DFT results

r²SCAN gives Zn3Ba3AsP2H3 (R3) a static dielectric constant κ of 16.0. PBEsol+D4 predicts that RbKMgH4 (I4mm) has a static dielectric constant κ of 7.6. r²SCAN gives AlRbPH (P63mc) a static dielectric constant κ of 7.8. r²SCAN gives WAl2O6 (P-31m) (-3.6% equibiaxial strain in (0001)) a static dielectric constant κ of 20.3. GGA-PBEsol gives BiSbNb2O8 (P-1) a static dielectric constant κ of 37.6. GGA-PBEsol predicts that Zn5MgTe2Se4 (Cm) (remark: doubtful) has a static dielectric constant κ of 10.4. GGA-PBEsol gives NaHBrI (Pm) a static dielectric constant κ of 8.8. r²SCAN gives MgAl2O4 spinel (Fd-3m) (-1% uniaxial strain along [110]) a static dielectric constant κ of 7.9. Measurements on unstrained MgAl2O4 (spinel, Fd-3m) find a static permittivity of 8.18 (single crystal, at 1 MHz, two-terminal with edge corrections).